Within r²SCAN+U+rVV10, VBiKBr6 in P-31c, No. 163 is found to have a magnetisation of 0.12 T.
Within r²SCAN+rVV10, Ba2AlZrS5 in Cmc21 is found to have a magnetisation of 0.021 T and a spin polarisation at Fermi level of 62 %.
NpTl3F7 in Cm, No. 8 was studied in r²SCAN+U, where its magnetisation equals 0.16 T.
PdCo2Y6 in Immm, No. 71 was studied in r²SCAN, where its magnetisation equals 0.028 T and its spin polarisation at Fermi level equals 12 %.